Calculated properties

Aurivillius-phase strontium bismuth tantalate (#36), aluminum replacing strontium (Al_Sr), with the pure elements as reservoirs / hybrid DFT (HSE06) (remark: not checked against measurements) / midgap formation energy 1.58 eV / most stable charge state with the Fermi level at midgap 1 e / formation energy (charge +1, Fermi level at VBM) -0.30 eV
inward diffusion of F at the Ni/Si-terminated NiSi(111) surface, axes b < a < c, 1.3 F atoms/nm², from its most stable site on the surface to that up to 2.15 Å deep / RPBE on rescaled rev-vdW-DF2 geometries (remark: not checked against measurements; a whole plane shifted sideways, so it may depend on the slab's size; the saddle leads to a state with a displaced host atom) / ZPE-uncorrected overall barrier 3.68 eV